Simulation summary

Task: estimate the r2SCAN result for rhombohedral FeRu₂B₃ (R32).
Answer: formation enthalpy -0.2 eV/atom

Q: What does PET-OMAD-S (machine-learned potential) give for a neutral H interstitial in TiMo3Se8 (P-6m2) (36-atom cell, from the pure elements) (remark: doubtful: it includes the strain energy of another functional's geometry)?
A: The E_form is -0.4 eV.

Task: estimate the r2SCAN result for a (001)-oriented film of Au₂Al (with a thickness of about 11 Å).
Answer: calculated band gap 0.0 eV

Q: What does PET-OMat-S (machine-learned potential) give for tetragonal Ti₂WB₂ (P4/mbm)?
A: The Hill-averaged shear modulus G_H is 160.3 GPa, the Young's modulus (Voigt–Reuss–Hill average) is 390.6 GPa, the C11 is 461.7 GPa, the C12 is 108.2 GPa, the C13 is 139.9 GPa and the C33 is 384.6 GPa.

Q: What does r2SCAN give for Pd substituting for Si in Hf2Si (I4/mcm) (12.5% Pd)?
A: The a is 6.553 Å, the lattice constant c is 5.207 Å, the mean distance between the dopant and its 10 nearest neighbours is 2.781 Å and the relative change in volume per atom is 0.910 %.

Q: What does PBEsol give for the (112̄0) hexagonal La₂AgSi₃ surface (P6̄m2) (4.2-Å-thick slab)?
A: The surface energy σ is 1.2 J m-2.

Task: estimate the r2SCAN result for Ni on the Pd site (site 2 of 4) in tetragonal Pd₉Cu₂Bi (P4/mmm) (1 of 18 replaced).
Answer: a 3.978 Å, lattice constant c 11.40 Å, mean distance between the dopant and its 12 nearest neighbours 2.685 Å and relative change in volume per atom -0.840 %

Q: What does PBEsol give for Ta on the Cu site in orthorhombic La₂Cu₂O₅ (Pbam) (1 of 8 replaced)?
A: The substitution energy E_sub is -5.4 eV.

Task: estimate the rVV10 result for a two-dimensional crystal of 14H-PbI₂ (P3m1) (thickness 1 layer).
Answer: formation enthalpy -0.9 eV/atom

Task: estimate the TASK result for Ir4Bi4TeS3 (R3).
Answer: calculated band gap 0.8 eV

Task: estimate the LAK result for rhombohedral Ta₃V₃RhNi (R3) (remark: doubtful: it includes the strain energy of another functional's geometry).
Answer: formation enthalpy -0.2 eV/atom

Task: estimate the r2SCAN+rVV10 result for the (111) surface of MnIr3 (Pm-3m) (8.7 Å film) (remark: doubtful: it includes the strain energy of another functional's geometry).
Answer: surface energy σ 2.7 J m-2

Task: estimate the HSE06 result for the (110) cubic LiNbOsSn surface (F4̄3m) (6.7-Å-thick slab).
Answer: calculated band gap 0.0 eV

Q: What does HSE06 give for Ti3Rh6Sn2Ge (Immm)?
A: The calculated band gap is 0.0 eV.

Q: What does BEEF-vdW give for Ni on the Cu site (14-fold site) in monoclinic WRuCu₂Al₆ (C2) (1 of 6 replaced)?
A: The density of states N(E) averaged over approximately E_F ± 0.4 eV is 0.476 states/eV per atom.

Q: What does HSE06 give for the (100) surface of CsLiCdTe2 (I-4m2) (4.6 Å film)?
A: The avg. NN distance r_NN is 2.924 Å, the film thickness (nucleus to nucleus) is 5.239 Å and the minimum nearest-neighbour distance is 2.677 Å.

Q: What does DD-RSH-CAM give for S on the P site in orthorhombic Rb₂Mg₃GeP₄ (C222) (1 of 16 replaced)?
A: The calculated maximum gap around the Fermi energy is 1.145 eV, the calculated HOMO-LUMO energy gap ΔE_HL is 1.145 eV, the cell spin magnetic moment is 1 μ_B and the largest on-site spin moment is 0.199 μ_B.

Task: estimate the MACE-MPA-0 (machine-learned potential) result for FePtCuNi2 (Pm).
Answer: polycrystalline transverse sound velocity 2.533 km s⁻¹ and elastic Debye temperature θ_D 362.5 K

Task: estimate the TPSS result for Sr3Cu3Zn8 (Immm).
Answer: density of states N(E) averaged over approximately E_F ± 0.4 eV 0.456 states/eV per atom

Task: estimate the r2SCAN result for a neutral Li interstitial in BaVAsO6 (P312) (27-atom cell, from the pure elements).
Answer: E_form -2.5 eV

Task: estimate the optPBE-vdW result for Ta on the Sc site in NaCl-type ScS (1 of 16 replaced).
Answer: substitution energy E_sub 3.6 eV

Task: estimate the r2SCAN result for Fe3Pt5CoNi (Pm).
Answer: average volume per atom 14 Å3/atom

Task: estimate the LDA result for tetragonal ordered LiBr₀.₅I₀.₅ (I4̄2d) (remark: without LO-TO splitting).
Answer: highest optical phonon frequency at Γ 392 cm⁻¹

Task: estimate the r2SCAN result for Ge on the Al site in rhombohedral Ca₄Zn₂Al (R3̄m) (1 of 4 replaced).
Answer: substitution energy E_sub -0.9 eV